Calculated properties

At the r²SCAN level, a thin film exposing the (010) face of Ca$_{2}$Ga$_{3}$Al (film thickness ~9 Å, plane indexed on the ordered lattice) shows a density of electronic states g(E) within roughly 0.2 eV on either side of the Fermi level of 0.490 states/eV per atom. According to PET-MAD-S 1.6 (machine-learned potential), the (110) surface of TaWMo2 [P4/mmm] (4.5 Å film) has a surface formation energy of 3.01 J m⁻². According to HSEsol, RhAsTe [#198] has a computed band gap of 1.01 eV. According to LAK, Y substituting for Sr in SrAg5 [F-43m] (1 in 4) has a density of electronic states g(E) within roughly 0.4 eV on either side of the Fermi level of 0.431 states/eV per atom. According to DFT-LDA, the (010) face of Hg$_{3}$STe$_{2}$ [#44] (t$_{film}$ = 13.4 Å) (remark: doubtful: the gap is so narrow that the bands may be crossed or inverted) has a computed band gap of 0.07 eV. According to HISS, the (11$\bar{2}$0) face of Sc$_{4}$C$_{2}$F [#166] (t$_{film}$ = 8.2 Å) has an E$_{vac}$ − E$_{F}$ of 3.09 eV. At the optB88-vdW level, a neutral H interstitial in ZrNb2MoS8 [Imm2] (24-atom cell) shows a density of electronic states g(E) within roughly 0.4 eV on either side of the Fermi level of 0.550 states/eV per atom. According to r2SCAN+SOC, neutral Hf$_{Sc}$ in ScHfZr$_{2}$N$_{4}$ [#10] (32 atoms per supercell, pure elements as reference) (remark: doubtful: it includes the strain energy of another functional's geometry) has a ΔE$_{f}$ of 0.78 eV. At the HSE03 level, the (100) face of RuRh$_{2}$Pt [#119] (t$_{film}$ = 5.7 Å) shows a density of electronic states g(E) within roughly 0.2 eV on either side of the Fermi level of 1.175 states/eV per atom. According to r2SCAN+rVV10, strontium hexafluorogermanate [#225] (remark: doubtful) has a reciprocal of the direction-averaged inverse hole effective mass of 6.470 mₑ. At the r²SCAN level, neutral V$_{Pd}$ (site 4 of 6) in Pd$_{15}$AgSn$_{4}$ [#123] (supercell size: 40 atoms) shows a mean radial displacement of the defect's first coordination shell (positive outward) of -0.040 Å and a maximum atomic displacement in the host lattice of 0.071 Å. According to HSE, the (100) face of tetragonal caesium pertechnetate (t$_{film}$ = 9.0 Å) has an E$_{vac}$ − E$_{VBM}$ of 8.35 eV. According to GGA-PBEsol, CoPtNi$_{3}$Al$_{5}$ [#99] has a density of electronic states g(E) within roughly 0.4 eV on either side of the Fermi level of 0.468 states/eV per atom. At the r²SCAN level, Hf$_{Sc}$ in MgSc$_{2}$Co [#123] (1 out of 16) shows a lattice parameter a of 3.198 Å, a lattice constant c of 7.723 Å, a mean dopant–neighbour distance over the 4 closest atoms of 2.657 Å and an atomic volume change ΔΩ/Ω$_{0}$ of -0.175 %. According to r²SCAN, neutral Au$_{Sb}$ in SrAu$_{4}$Sb [#216] (supercell size: 24 atoms) has a density of electronic states g(E) within roughly 0.4 eV on either side of the Fermi level of 0.269 states/eV per atom. At the AM05 level, W2MoCrN4 [P-6m2] shows a density of electronic states g(E) within roughly 0.4 eV on either side of the Fermi level of 0.533 states/eV per atom. According to r²SCAN, the (110) surface of Ti2Ga3 [P4/m] (4.4 Å film) has an average nearest-neighbor distance ⟨d$_{NN}$⟩ of 2.626 Å, a height difference between the highest and lowest nuclei in the film of 3.146 Å and a shortest nearest-neighbor distance of 2.567 Å. According to HSE, the (010) face of SrMgZn$_{2}$F$_{8}$ [#65] (t$_{film}$ = 10.6 Å) has a computed band gap of 6.60 eV. At the r²SCAN level, neutral V$_{Pt}$ (10-fold site) in LaPt$_{4}$Zn$_{6}$ [#187] (supercell size: 33 atoms) shows a density of electronic states g(E) within roughly 0.4 eV on either side of the Fermi level of 0.353 states/eV per atom. According to HISS, a 2D form of TeSe$_{2}$ [#5] (5-layer slab) has a computed band gap of 2.03 eV. According to HSE12+SOC, a 2D form of HgB$_{2}$C$_{8}$N$_{8}$ [#164] (2-layer slab) has a computed minimum direct band gap of 6.610 eV. According to HSE, RbSeS$_{2}$ [#1] has a conduction-band effective mass of 0.81 mₑ. According to GGA-PBEsol, the (11$\bar{2}$0) face of AuCuGa$_{2}$O$_{4}$ [#187] (t$_{film}$ = 7.5 Å) has an E$_{vac}$ − E$_{VBM}$ of 4.60 eV. According to vdW-DF3-opt1, Zr$_{Ti}$ in titanium disulphide [#141] (1 out of 8) has a computed gap between the highest occupied and lowest unoccupied levels of 0.000 eV.